Computed values

BaCu2O2 (I4_1/amd, no. 141) by LDA+U → hole mass (harmonic mean over directions) 0.851 m_e
Ga2AlAs2Sb (Cm, no. 8), [001]–[010] shear strain: +0.75% by HSE06@PBE → calculated smallest direct gap 0.689 eV
Mo3ReS8 (Pm, no. 6), +1.6% equibiaxial strain in (001), other strain components zero by DFT-LDA → density of states within about 0.4 eV of the Fermi level 0.263 states/eV per atom
PbSi4C5 (R3m, no. 160) by SevenNet-l3i5 (machine-learned potential) → lowest optical phonon at the zone centre (negative if imaginary) 73.96 cm⁻¹
ordered Sn0.5Ge0.5O2 (Cmmm, no. 65), uniaxial [010] strain of -1.5% by rigid-ion Morse (force field) (remark: without LO-TO splitting) → highest zone-center phonon 938 cm⁻¹
Y6SiC2Pb (P4/mmm, no. 123) by revPBE (remark: doubtful: it includes the strain energy of another functional's geometry) → formation energy -0.5 eV per atom
Pt2MnGa (Fm-3m, no. 225) by GGA-PBEsol (remark: doubtful: the cell is unstable against strain in DFT) → elastic constant C11 153.2 GPa, elastic constant C12 224.6 GPa, elastic constant C44 81.79 GPa
ordered Nb0.25Ta0.75Si (Pmmm, no. 47) by r²SCAN → volume 16 Å³ per atom